| Crystal | Space group | Theory | Result |
|---|---|---|---|
| HgSc2Se4 | P2/m | r2SCAN+rVV10 | ΔH_f -1.4 eV atom⁻¹ |
| Li7LaGe2 (lithium lanthanum germanide) | No. 166 | r2SCAN+rVV10 | computed band-gap energy 0.0 eV |
| CuGaCr4O8 (copper gallium chromium oxide) | No. 216 | r2SCAN+U | volume per atom 10 Å³/atom |
| calcium cyanamide (CaCN2) | No. 166 | AFQMC on cohesion (against r2SCAN) | AFQMC correction to E_coh -0.12 eV atom⁻¹ |